DD-r2SCAN gives the C vacancy complexed with a vanadium dopant on a Si site in 4H-SiC (on the hexagonal site of C and the hexagonal site of Si, net spin 0 μB at charge -1 and 1 μB at charge -2, in a metastable form at charge -2) (remark: such barriers missed their lab check, and real ones can be far lower) a Marcus barrier height for electron trapping at the defect with charge -1 of 0.11 eV.

DD-r2SCAN gives an O interstitial in HfO₂ (Pca2₁) (net spin 1 μB at charge +1 and 0 μB at charge 0) (remark: one charge is never the lowest (negative U); the carrier changes its orbital on the way; such barriers missed their lab check, and real ones can be far lower) a nonradiative hole capture barrier in the Marcus approximation, charge state 0 before capture of 0.00 eV.

DD-r2SCAN predicts that a H interstitial complexed with the N vacancy in beta-Si₃N₄ (on the N site with 3 Si neighbours at a mean 1.73 Å, net spin 0 μB at charge +2 and 1 μB at charge +1) (remark: one charge is never the lowest (negative U); other motions may carry the capture; such barriers missed their lab check, and real ones can be far lower) has a Marcus barrier height for electron trapping at the defect with charge +2 of 1.32 eV.

HSE06 predicts that an Au dopant on a Ga site in zinc-blende GaAs (net spin 2 μB at charge 0 and 1 μB at charge -1) (remark: the spin is unsure; such barriers missed their lab check, and real ones can be far lower) has a Marcus barrier height for electron trapping at the defect with charge 0 of 1.52 eV and a nonradiative hole capture barrier in the Marcus approximation, charge state -1 before capture of 0.19 eV.